Calculated properties

Task: estimate the DFT-r2SCAN result for the (11-20) surface of Pt3Cu4Al [R3m] (6.8 Å film).
Answer: surface energy 1.70 J/m²

Task: estimate the PET-OMat-S (machine-learned potential) result for a neutral C monovacancy ($\mathrm{V_{C}}$) (site 3 of 4) in ordered Ta$_{0.875}$Nb$_{0.125}$C [No. 10] (pure-element reservoirs, 32-atom supercell).
Answer: formation energy 0.22 eV

Task: estimate the BEEF-vdW result for a Pb atom occupying a Ca lattice site ($\mathrm{Pb_{Ca}}$) in SrCaAuN [No. 11] (sublattice concentration 1/8) (remark: doubtful: it includes the strain energy of another functional's geometry).
Answer: substitution energy 1.97 eV

Task: estimate the DFT-r2SCAN result for the (11$\bar{2}$0) surface of potassium hexafluoroiridate(V) (KIrF$_{6}$) [No. 166] (film 7.6 angstroms in thickness).
Answer: ionization energy 7.42 eV

Q: What does DFT-HSE06 give for the (11-20) surface of CdS [R3m] (8.2 Å film)?
A: The mean distance to the nearest neighbour is 2.480 Å, the distance between the film's outermost nuclei is 6.585 Å and the shortest distance between two atoms is 2.450 Å.

Task: estimate the sX-LDA result for ordered GaAs$_{0.8}$Sb$_{0.2}$(100) surface [No. 82] (film 18.2 angstroms in thickness).
Answer: calculated smallest direct gap 1.352 eV

Task: estimate the r2SCAN+rVV10 result for trirutile Ta$_{2}$VO$_{6}$(100) surface (film 7.1 angstroms in thickness) (remark: not the ground state).
Answer: surface energy 1.60 J/m²

Q: What does DFT (LDA) give for the (10-10) surface of kotulskite (PdTe) [P63/mmc] (14.4 Å film)?
A: The work function is 5.05 eV.

Task: estimate the DFT (LDA) result for Co3NiSiGe [Pmn21].
Answer: density of states within about 0.4 eV of the Fermi level 0.891 states/eV per atom, spin polarisation near the Fermi level -28.31 % and largest spin moment on one atom 0.641 μB

Task: estimate the DFT-HSE06 result for an Y atom occupying a Nb lattice site ($\mathrm{Y_{Nb}}$) (site 1 of 2) in HfNb$_{2}$Si$_{2}$C$_{5}$ [No. 8] (sublattice concentration 1/6) (remark: doubtful: the average over energy may be far from the value at the Fermi level itself, and can even change the other way).
Answer: density of states within about 0.4 eV of the Fermi level 0.256 states/eV per atom

Q: What does DFT-HSE06 give for a Ga atom occupying a B lattice site ($\mathrm{Ga_{B}}$) in Mn$_{2}$Co$_{21}$B$_{6}$ [No. 225] (sublattice concentration 1/6)?
A: The density of states within about 0.4 eV of the Fermi level is 0.285 states/eV per atom, the spin polarisation near the Fermi level is -27.42 %, the net spin moment of the cell is 42.6 μB and the largest spin moment on one atom is 3.945 μB.

Task: estimate the DFT-r2SCAN result for Nb$_{5}$Ir$_{4}$Pd [No. 123].
Answer: lattice constant a 2.848 Å, lattice constant c 19.62 Å, density 13.98 g/cm³, mean distance to the nearest neighbour 2.792 Å and shortest distance between two atoms 2.770 Å